compound & space group & system & functional & remark & result \\
\hline
CCH$_2$CH$_2$CCCHCHC* dissociation into CCH$_2$CH$_2$C* and CCHCHC* on N-precovered Ir(111) (3.9 N/nm²) & - & 1.03 nm² cell & harmonic transition-state theory on optB88-vdW//rev-vdW-DF2 & the same calculation in rev-vdW-DF2 missed its lab check on clean surfaces' barriers & log10 of the forward rate constant in s⁻¹ (200 °C) -4.4; log10 of the forward rate constant in s⁻¹ (300 °C) -1.3; log10 of the forward rate constant in s⁻¹ (400 °C) 0.8; log10 of the backward rate constant in s⁻¹ (300 °C, per site at unit coverages) 0.4 \\
SiO$_2$(101) surface in the α-cristobalite phase with a silanol number of 4.9 OH/nm² (single silanols) & - & etch step (*CH2)SiF(CH3)2 + HF(g) + H2O(g) → *CH3 + H2O(g) + SiF2(CH3)2(g) (HF breaking the last Si-C back bond, with H2O as the proton's relay), 1.63 nm² cell & transition-state theory on HSE06-D3(BJ)//r2SCAN+rVV10 with a CCSD(T) cluster correction & r2SCAN+rVV10 missed its lab check on barriers & log10 of the rate constant of crossing the barrier in s⁻¹ (from the adsorbed state, 25 °C) -23.8; log10 of the rate constant of crossing the barrier in s⁻¹ (from the adsorbed state, 250 °C) -8.4; log10 of the rate constant of crossing the barrier in s⁻¹ (from the adsorbed state, 600 °C) -0.1 \\
gaseous GaMe2(O2CH) & - & name: (formato)dimethylgallium & binary-encounter-Bethe (BEB) theory on G0W0 levels//ωB97X-D3(BJ) & not checked against measurements & total electron-impact ionization cross section at 12 eV 0.271 Å²; total electron-impact ionization cross section at 15 eV 1.43 Å²; total electron-impact ionization cross section at 20 eV 4.46 Å²; total electron-impact ionization cross section at 30 eV 9.03 Å²; total electron-impact ionization cross section at 50 eV 13.1 Å²; total electron-impact ionization cross section at 70 eV 14.3 Å² \\
[MoO(NO$_3$)(OH)$_2$(H$_2$O)$_2$] in aqueous solution & - & distorted octahedral, doublet, ligand bound by 1 O; ligand, in any protonation state: nitrate & B3LYP-D4/C-PCM with no outer waters & - & highest harmonic wavenumber 3821 cm-1 \\
Ru(0001) with 0.25 ML of O in hcp hollows, (2×2) & - & band of the skeletal bend at C bonded to three C, Pt and Ru (mixed with the C-C stretch of CH2 bonded to C and Ru; rock of CH2 bonded to C and Ru; the highest in wavenumber of 4 such; one mode per cell) at the reacting site after the step Pt(MeCp)Me3 → C9H15Pt* + H* (Pt(MeCp)Me3 dissociates at a C-H bond of the ring's methyl), 1.0 nm² cell & rev-vdW-DF2 & not checked against measurements; the product may have lower forms & infrared intensity (per cell, field normal to the surface) 1.8 km/mol \\
Ta & Im-3m & Ar trapped at a vacancy, Ar next to 9 Ta & r2SCAN & - & Bader charge of Ar -0.36 e; Bader volume of Ar 15.7 Å³ \\
outward diffusion of F at the Ru/Si-terminated CsCl-type RuSi(110) surface & - & 1.4 F atoms/nm², from its most stable site 2.15 to 4.3 Å deep to that up to 2.15 Å deep & BEEF-vdW on rescaled rev-vdW-DF2 geometries & not checked against measurements; the shallow and deep sites lie at nearly one depth & overall barrier (without zero-point energy) 0.15 eV \\
aqueous HO$_2$⁻ etch step that breaks the Si-N bond of the SiCN model cluster Si(CH$_3$)$_3$-NHSiH$_3$ but not the etchant's O-O bond & - & 3 further explicit waters, etchant at 1 mol/L, direct path with no adduct & PBE0-D3(BJ)/SMD//B3LYP-D4 & this method missed its lab check; ωB97M-V's Si-N barriers are far below those from measured etch rates & Gibbs energy barrier at 25 °C (largest rise from the reactants or any minimum reached first) 85.1 kJ/mol; log10 of the Eyring rate per bond in s⁻¹ (25 °C, 1 mol/L of etchant) -2.1 \\
AlN & - & aluminum-site gold, net spin 3 μB at charge +1 and 2 μB at charge 0 & r2SCAN & such values missed their lab check & relaxation energy (charge +1, from the geometry of charge 0) 0.49 eV; Huang Rhys factor (charge +1, from the geometry of charge 0) 14; effective phonon energy (charge +1, along the +1/0 configuration coordinate) 24 meV; relaxation energy (charge 0, from the geometry of charge +1) 0.50 eV; Huang Rhys factor (charge 0, from the geometry of charge +1) 14; effective phonon energy (charge 0, along the +1/0 configuration coordinate) 25 meV \\
GaN & - & interstitial tantalum atom, net spin 1 μB at charge +4 and 0 μB at charge +3, in a metastable form at charge +4 & HSE06 & the same atoms are lower as another defect; an unsure charge correction; such barriers missed their lab check, and real ones can be far lower & Marcus capture barrier (electron capture at charge +4) 1.06 eV; classical capture barrier from the configuration-coordinate curves (hole capture at charge +3) 0.00 eV; Marcus capture barrier (hole capture at charge +3) 0.00 eV \\
Ni(PF$_3$)$_4$ adspecies on the Al termination of Ni$_2$Al$_3$(10$\bar{1}$1) & - & - & r2SCAN+rVV10//rev-vdW-DF2 & the same calculation in rev-vdW-DF2 missed its lab check & adsorption energy (negative if bound) -0.57 eV; formation energy (against Ni(s), HF(g), PH3(g) and H2(g)) -8.80 eV \\
α-Al2O3 & R-3c & Mg on Al's site next to Y on Al's site, charge -1, atom: O with 2 Al at 1.79 to 1.87 Å, 1 Mg at 1.97 Å and 1 Y at 2.23 Å, 2.0 Å from the defect & HSE06 ΔSCF on r2SCAN geometries & such values missed their lab check & core-level O 1s binding-energy shift (relative to the perfect crystal) -1.27 eV \\